DFT results

## Ga2ZnSSe3 (P1, #1), neutral missing selenium atom (V_Se) (site 1 of 3), vs. pure elements, 35 atoms/cell
hybrid DFT (HSE06) results
remark: doubtful: it includes the strain energy of another functional's geometry
formation energy E_f: 2.68 eV

## Cu4AgCa (F-43m, #216), neutral antisite copper on the silver sublattice (Cu_Ag), vs. pure elements, 24 atoms/cell
DFT (r2SCAN) results
formation energy E_f: 0.50 eV